Calculated properties

Mg at the Σ7 (21-30)[0001] symmetric tilt grain boundary in hcp Ru, substituting for Ru 2.7 Å from the boundary plane, one solute atom per 0.61 nm²
functional: r2SCAN meta-GGA
remark: this method missed its lab check
segregation energy relative to a substitutional site in bulk Ru (negative = favorable segregation): -0.87 eV